Calculated properties

Q: What does AM05 give for a neutral Bi vacancy in BaCuBiTe3 (P-1) (36-atom cell) (remark: doubtful)?
A: The total magnetization of the cell is 0.001 μ_B and the largest on-site spin moment is 0.000 μ_B.

Q: What does DFT (LDA) give for Ir substituting for Zn in ZnAl2O4 spinel (Fd-3m) (1 in 8)?
A: The total magnetization of the cell is 3 μ_B and the largest on-site spin moment is 1.976 μ_B.

Task: estimate the vdW-DF-C09 result for a Cr atom occupying an Al lattice site in NiAl₂O₄ (I4₁/amd) (1 in 8) (remark: doubtful: the smearing may have much effect on the result).
Answer: total magnetization of the cell 10.87 μ_B

Q: What does BEEF-vdW give for a Bi atom occupying a Ti lattice site in anatase TiO₂ (1 in 10)?
A: The total magnetization of the cell is 1 μ_B and the largest on-site spin moment is 0.167 μ_B.

Task: estimate the DFT-r2SCAN result for a S atom occupying a Se lattice site in Sr₂Mn₂OSe₂F₂ (I4/mmm) (1 in 8).
Answer: total magnetization of the cell 0.000 μ_B and largest on-site spin moment 4.137 μ_B

Task: estimate the r²SCAN+D3(BJ)-ATM result for a P atom occupying a N lattice site (next to 1 S and 1 V) in VS₂N₃Cl₂ (P1̄) (16.7% P).
Answer: total magnetization of the cell 2 μ_B

Q: What does DFT-r2SCAN give for an As atom occupying a Se lattice site in SnSSe (I2₁2₁2₁) (25% As)?
A: The total magnetization of the cell is 1 μ_B and the largest on-site spin moment is 0.526 μ_B.

Q: What does AM05+U give for a neutral Li interstitial in Mg2RuFeO6 (R3) (40-atom cell) (remark: doubtful: the moment doesn't fit the electron count, so bands are partly filled on this k-mesh)?
A: The total magnetization of the cell is 25.24 μ_B and the largest on-site spin moment is 4.229 μ_B.

Task: estimate the DFT-r2SCAN result for Zn substituting for Li in LiCl (F-43m) (1 in 27).
Answer: total magnetization of the cell 1 μ_B and largest on-site spin moment 0.409 μ_B

Task: estimate the N12 result for a neutral Zn antisite on the N site in Sc₃ZnN (Imma) (30-atom cell) (remark: doubtful).
Answer: total magnetization of the cell 0.129 μ_B and largest on-site spin moment 0.012 μ_B

Task: estimate the DFT-PBEsol result for a neutral vacancy on the Ba sublattice in BaCoS₂O₈ (R3̄) (48-atom cell).
Answer: total magnetization of the cell 14 μ_B and largest on-site spin moment 2.828 μ_B

Q: What does r²SCAN+rVV10 give for a P atom occupying a S lattice site (site 2 of 2) in SrCa₅S₆ (C2/m) (1 in 24)?
A: The total magnetization of the cell is 1 μ_B and the largest on-site spin moment is 0.606 μ_B.

Task: estimate the DD-r²SCANH result for a neutral Cl interstitial in Fr₂TaSCl₅ (I4mm) (36-atom cell).
Answer: total magnetization of the cell 1 μ_B and largest on-site spin moment 0.648 μ_B

Q: What does r²SCAN+rVV10 give for an Ag atom occupying a Si lattice site (site 1 of 2) in alpha-Si₃N₄ (P31c) (1 in 24)?
A: The total magnetization of the cell is 1 μ_B and the largest on-site spin moment is 0.259 μ_B.

Task: estimate the DFT-PBEsol result for the neutral He interstitial in LiCaUF₈ (I4̄) (33-atom cell).
Answer: total magnetization of the cell 3 μ_B and largest on-site spin moment 0.853 μ_B

Q: What does HLE16 give for an As atom occupying a Se lattice site in CsNa₂SbSe₄ (I4̄2m) (1 in 16)?
A: The total magnetization of the cell is 0.998 μ_B and the largest on-site spin moment is 0.493 μ_B.

Q: What does DFT-PBEsol give for O substituting for F (site 2 of 4) in BaFe2F8 (C2) (1 in 24)?
A: The total magnetization of the cell is 1 μ_B and the largest on-site spin moment is 3.931 μ_B.

Q: What does DFT-PBEsol give for a neutral Sr interstitial in SrCaTi₂N₄ (P4mm) (32-atom cell) (remark: doubtful: two programs disagree under PBEsol)?
A: The total magnetization of the cell is 0.360 μ_B.

Task: estimate the DFT-r2SCAN result for a neutral vacancy on the Al sublattice (site 4 of 5) in InAl₅As₅Sb (Cm) (36-atom cell) (remark: doubtful).
Answer: total magnetization of the cell 0.499 μ_B and largest on-site spin moment 0.120 μ_B

Q: What does DFT-r2SCAN give for a Sr atom occupying a Rb lattice site (10-fold site) in Rb₄SSe (R3̄m) (1 in 16) (remark: doubtful: the moment doesn't fit the electron count, so bands are partly filled on this k-mesh)?
A: The total magnetization of the cell is 0.750 μ_B and the largest on-site spin moment is 0.071 μ_B.

Task: estimate the rMS-RPBEl result for a P atom occupying a C lattice site (site 2 of 2) in Si₈C₇Ge (F4̄3m) (1 in 28) (remark: doubtful: the moment doesn't fit the electron count, so bands are partly filled on this k-mesh).
Answer: total magnetization of the cell 0.750 μ_B and largest on-site spin moment 0.006 μ_B

Task: estimate the LAK result for a neutral Al vacancy in Al2WO6 (P-31m) (27-atom cell).
Answer: total magnetization of the cell 3 μ_B and largest on-site spin moment 0.464 μ_B

Task: estimate the r²SCAN+D3(BJ)-ATM result for an Al atom occupying a Si lattice site in Mg₂SnSiN₄ (I4̄) (under -1.5% of biaxial strain in the (001) plane, 1 in 4).
Answer: total magnetization of the cell 1 μ_B and largest on-site spin moment 0.118 μ_B

Task: estimate the DD-RSH-CAM result for a neutral Zn antisite on the Sn site in ZnSnSiO₅ (Amm2) (48-atom cell).
Answer: total magnetization of the cell 2 μ_B and largest on-site spin moment 0.644 μ_B

Task: estimate the DFT-PBEsol result for a neutral C antisite on the Ni site in NiCN₂ (Cmcm) (32-atom cell).
Answer: total magnetization of the cell 0.000 μ_B and largest on-site spin moment 1.212 μ_B

Q: What does r²SCAN+D3(BJ) give for W substituting for In in β-InSe (P63/mmc) (1 in 16) (remark: doubtful: the moment doesn't fit the electron count, so bands are partly filled on this k-mesh)?
A: The total magnetization of the cell is 1.151 μ_B and the largest on-site spin moment is 0.877 μ_B.

Q: What does HLE16 give for Ra substituting for La in LiLa2FeO6 (R-3) (1 in 8) (remark: not the ground state)?
A: The total magnetization of the cell is 13 μ_B and the largest on-site spin moment is 2.815 μ_B.

Task: estimate the DFT-HSE06 result for a Ge atom occupying a Ga lattice site in AgCd₂GaSe₄ (I4̄2m) (1 in 5) (remark: doubtful).
Answer: total magnetization of the cell 1 μ_B

Q: What does DFT-PBEsol give for a neutral In vacancy in MnCo4In (F-43m) (24-atom cell) (remark: doubtful)?
A: The total magnetization of the cell is 37.91 μ_B.

Task: estimate the rVV10 result for an As atom occupying an O lattice site (site 1 of 2) in Pb₃O₄ (P4₂/mbc) (1 in 16).
Answer: total magnetization of the cell 0.999 μ_B and largest on-site spin moment 0.270 μ_B

Q: What does rVV10 give for a neutral vacancy on the Mo sublattice (site 1 of 2) in Mo₃VSe₈ (P6̄m2) (36-atom cell) (remark: doubtful)?
A: The total magnetization of the cell is 2.457 μ_B.

Q: What does DFT-r2SCAN give for Cr substituting for Ag in delafossite AgAlO2 (R-3m) (7.69% Cr)?
A: The total magnetization of the cell is 5 μ_B.